First-principles data

1. NaAuTe in P63/mmc: HSE06 with spin-orbit coupling HSE06 energy gap without minus with spin-orbit interaction 0.00 eV